Simulation summary

Compound & Functional & Remark & n-type SBH [eV] & p-type SBH [eV] \\
\hline
Hf5Ga3/GaN(0001) stack & r2SCAN with HSE06 band edges & this method failed its lab check & 0.66 & 2.49 \\